[r2SCAN] PdTl2 in I4/mcm, Li substituting for Pd, 1 in 8: ΔE_sub = -0.05 eV